Computed values

optB86b-vdW predicts that cubic CuCr₄AlSe₈ [F4̄3m] has a net magnetic moment of 0.85 μB per atom.

HSE06 gives trigonal ScNb₃C₂P₂ [P3m1] ([11̄00] axis strained uniaxially by +1%) a volume of 13.8 Å³ per atom.